DFT results

When monoclinic Rb3NaAuICl2 (Pm, No. 6) (strained +1.5% in shear between [100] and [010]) is calculated with r²SCAN (remark: without LO-TO splitting), the highest zone-center phonon frequency is 151 cm⁻¹.
We ran HSE06 on monoclinic K2GaScO4 (P2/m, No. 10) (remark: without LO-TO splitting) and found that its highest zone-center phonon frequency is 574 cm⁻¹.
We ran PBEsol on hexagonal TaAlB4 (P6/mmm, No. 191) (remark: without LO-TO splitting) and found that its highest zone-center phonon frequency is 970 cm⁻¹.
We ran HISS+SOC on L12 TiIr3 (Pm-3m, No. 221) (remark: without LO-TO splitting) and found that its highest zone-center phonon frequency is 213 cm⁻¹.
We ran PBEsol on cristobalite-type PNO (I2_12_12_1, No. 24) (ε = +1.6% along [100], all other strain components zero) (remark: without LO-TO splitting) and found that its highest zone-center phonon frequency is 1259 cm⁻¹.
We ran PBEsol on rhombohedral KB2BiO6 (R-3, No. 148) (remark: without LO-TO splitting) and found that its highest zone-center phonon frequency is 1205 cm⁻¹.
We ran PBEsol on trigonal CsRb2At3 (P-3m1, No. 164) ((0001)-plane biaxial strain: +1%) (remark: without LO-TO splitting) and found that its highest zone-center phonon frequency is 79 cm⁻¹.
We ran r²SCAN on orthorhombic V9Ti2Re (Cmmm, No. 65) ((010)-plane biaxial strain: +3%) (remark: without LO-TO splitting) and found that its highest zone-center phonon frequency is 267 cm⁻¹.